{"formula": "Ga-Sn compound Ga3Sn4", "sg": "C2/m", "xc": "r²SCAN", "incompressibility [GPa]": 55}
{"formula": "Rb2PtBr3Cl", "sg": "Amm2", "xc": "r²SCAN with spin–orbit coupling", "spin-orbit-induced spin splitting in the valence band [meV]": 0.00, "valence-band spin-splitting constant [eV Å]": 0.05, "magnitude of the conduction-band spin splitting [meV]": 0.00}